Calculated properties

Task: estimate the HSE06 on r2SCAN geometries result for As_Al at the As core of the perfect 60° dislocation in cubic AlAs (F-43m) (Burgers vector 1/2⟨110⟩, line along ⟨110⟩, glide plane (111), core structure: glide set, with a 5/7 ring and a single period, one defect per 16.1 Å of line) (remark: not checked against measurements).
Answer: thermodynamically stable defect charge state at the core, midgap Fermi level 2 e, equilibrium charge state q in the bulk for E_F = E_VBM + E_g/2 1 e, bulk defect level (+2/+1) above E_v 0.69 eV and bulk defect level (+1/0) above E_v 1.13 eV

Q: What does r2SCAN give for Al replacing Si at the (111) twin boundary in NiSi with the MnP structure (substitutional at the most compressed Si site, one solute per 1.14 nm²) (remark: not checked against measurements)?
A: The impurity segregation energy with respect to a substitutional lattice site in bulk NiSi (negative if bound) is 0.11 eV.

Q: What does rev-vdW-DF2//r2SCAN+rVV10 give for the removal of one surface atom as HfF4(g) on rearranged, fluorinated (-111) surface of monoclinic HfO2 with fluorine on it, after adsorbing 3.1 molecules of HF per square nanometer (periodic surface cell, 1.31 nm² in area) (remark: not checked against measurements; a rebuilt layer, which a real surface needn't reach; an upper bound)?
A: The ΔE_removal at the most favorable site found, with any ligands drawn from the surface is 2.14 eV.

Task: estimate the optB88-vdW//rev-vdW-DF2 result for SiCl4 on Si-terminated tetragonal MoSi2(112) with 5.6 preadsorbed I atoms per nm² (slab area 1.24 × 10⁻¹⁴ cm² per cell) (remark: the same calculation in rev-vdW-DF2 missed its lab check on clean surfaces; the surface itself rearranges).
Answer: energy of adsorption (negative = exothermic) -0.42 eV and adsorption energy penalty vs. the clean surface (positive = weaker binding) 0.09 eV